Computed values

With r²SCAN+rVV10, we obtain for a neutral As atom on C's site in clean diamond(001)-2×1 (1.01 nm² cell) (remark: a carrier lies partly on the slab's underside; its electronic state is in doubt; the reference's carrier lies at the surface, so it depends on that one's depth) a QTAIM charge of the As atom in the second atomic layer of 1.51 e, a Bader charge of the As atom (in the fourth atomic layer (under a dimer row)) of 1.70 e and a Bader charge of the As atom (in the ninth atomic layer) of 1.72 e.